Within r2SCAN, an iodine dopant on a sulfur site (site 1 of 2) in Cu2In2S3Te (C2, No. 5) (x_I = 8.33%) is found to have a unit-cell edge length a of 12.92 Å, a cell parameter along the b axis of 5.786 Å, a length of lattice vector c of 5.743 Å, an average of the 4 shortest interatomic distances from the doping site of 2.902 Å and an atomic volume change ΔΩ/Ω0 of 3.663 %.

Within r2SCAN, a hafnium dopant on a platinum site in L12 TiPt3 (Pm-3m, No. 221) (site fraction 1/24) is found to have a unit-cell edge length a of 3.936 Å, an average of the 12 shortest interatomic distances from the doping site of 2.815 Å and an atomic volume change ΔΩ/Ω0 of 1.174 %.

ordered Hf0.75Ti0.25Se2 (P2/m, No. 10) was studied in HSE06+D3, where its unit-cell edge length a equals 8.945 Å, its cell parameter along the b axis equals 3.692 Å, its length of lattice vector c equals 8.979 Å, its ρ_calc equals 6.806 g/cm³, its average distance from each atom to its closest neighbor equals 2.612 Å and its conventional unit-cell parameter β equals 90.83 °.

Within r2SCAN, PbSn2ZnS4 (lead tin zinc sulfide) (P1, No. 1) is found to have a unit-cell edge length a of 3.969 Å, a cell parameter along the b axis of 6.904 Å and a length of lattice vector c of 8.003 Å.

A tellurium dopant on a germanium site in post-perovskite magnesium metagermanate (Cmcm, No. 63) (site fraction 1/6) was studied in HSE06, where its unit-cell edge length a equals 2.883 Å, its cell parameter along the b axis equals 9.536 Å, its length of lattice vector c equals 7.116 Å, its average of the 6 shortest interatomic distances from the doping site equals 2.135 Å and its atomic volume change ΔΩ/Ω0 equals 7.874 %.

Within r2SCAN, ordered Mg0.8Zn0.2In (P-1, No. 2) is found to have a unit-cell edge length a of 5.410 Å, a cell parameter along the b axis of 6.307 Å and a length of lattice vector c of 7.177 Å.

Within r2SCAN, Co substituting for V (site 1 of 3) in TiV3O6 (R3m) (1 in 9) is found to have a unit-cell edge length a of 6.064 Å, a length of lattice vector c of 18.05 Å, an average of the 3 shortest interatomic distances from the doping site of 1.790 Å and an atomic volume change ΔΩ/Ω0 of 0.028 %.

Within r2SCAN, a lead dopant on an aluminum site in intermetallic Ru2CoCu4Al (R3m, No. 160) (site fraction 1/4) is found to have a unit-cell edge length a of 4.152 Å, a length of lattice vector c of 20.45 Å, an average of the 14 shortest interatomic distances from the doping site of 2.805 Å and an atomic volume change ΔΩ/Ω0 of 2.715 %.